Calculated properties

GGA-PBE gives a (001) film of LaSe (about 9 Å thick) a N(E) within ~0.2 eV of EF of 0.489 states/eV per atom. r2SCAN+D3(BJ) predicts that the (110) facet of B6La (Pm-3m) (slab thickness = 11.7 Å) has a N(E) within ~0.2 eV of EF of 0.197 states/eV per atom. RPBE predicts that the (11-20) facet of FeNaO2 (R-3m) (slab thickness = 5.7 Å) has a N(E) within ~0.2 eV of EF of 0.608 states/eV per atom, a spin polarization near EF of -1.41 % and a maximum site-projected spin moment of 2.600 μ_B. GGA-PBEsol predicts that the (11-20) facet of α-Ti (P6_3/mmc) (slab thickness = 7.2 Å) (remark: doubtful) has a N(E) within ~0.2 eV of EF of 1.084 states/eV per atom. DFT-LDA predicts that the (001) surface of CoFe (Imma) (7.9 Å film) has a N(E) within ~0.2 eV of EF of 0.861 states/eV per atom, a spin polarization near EF of -57.20 % and a maximum site-projected spin moment of 2.852 μ_B. GGA-PBE gives MoP2 (C2/m) a N(E) within ~0.2 eV of EF of 0.244 states/eV per atom. GGA-PBEsol predicts that the (100) facet of MnP-type GePt (Pnma) (slab thickness = 8.6 Å) (remark: doubtful) has a N(E) within ~0.2 eV of EF of 0.409 states/eV per atom. GGA-PBEsol gives the (100) surface of TiNbO4 (Cmmm) (9.9 Å film) a N(E) within ~0.2 eV of EF of 0.437 states/eV per atom.